DFT results

| crystal | symmetry | theory | result |
|---|---|---|---|
| RbSnInBr4Cl2 | C2 | PET-MAD-S 1.6 (machine-learned potential) | highest zone-centre vibration of the computed cell 227.5 cm⁻¹ |
| Cd$_3$Be$_2$SSe$_4$ | #160 | DFT-r2SCAN | hole mass (harmonic mean over directions) 0.428 m_e |